In-Ga-Zn oxide (amorphous, 2:1:3 metal atomic ratio), O atom (bonded to 1 In, 1 Ga and 1 Zn; 3.99 Å from the defect) at two interstitial H from a split H2 (charge 0; as one H on metal and a hydroxyl; the metals nearest to either H are Zn at 1.7 Å, Zn at 1.8 Å, Zn at 2.2 Å, In at 2.6 Å and In at 2.8 Å); r²SCAN (remark: such values missed their lab check; a learned potential made the glass); quadrupole coupling C_Q of ¹⁷O 4.70 MHz; field-gradient asymmetry η 0.79
a shorted capacitor of tetragonal (P4mm) PbZr0.5Ti0.5O3 (001) between Pd(001) electrodes, 17 cation planes thick, ending in (Zr,Ti)O2, ordered alloy, fcc Pd strained to fit the film, abrupt single-domain model; PBEsol with a finer k-mesh on r2SCAN+rVV10 geometries (remark: the same calculation in r2SCAN+rVV10 missed its lab check; sensitive to spin; includes any change in the interface's bonding); change in the electron barrier on polarization switching (pointing away from the electrode minus toward it) 1.12 eV
zinc-blende GaAs [F-43m], Ga on As's site next to a vacancy of As, charge +2, spin 1/2, about Cs symmetry, nucleus: Ga with 1 Ga at 2.35 Å and 2 As at 2.43 to 2.44 Å, 2.35 Å from the atom with the most spin; r2SCAN on HSE06 geometries (remark: probably depends on the cell's size); net spin on the atom (in its Voronoi cell) -0.003 electrons
amorphous Si40O70 (SiOₓ, x = 1.75), one He atom, most favorable site in one cell, center to nearest glass atom 3.12 Å before insertion, shortest contact after insertion 3.12 Å for He–O; rev-vdW-DF2 on r2SCAN+rVV10 geometries (remark: not checked against measurements; the glass is a bond-switching model; a structure isn't fully relaxed); solution energy (from the free gas, negative if bound) -0.05 eV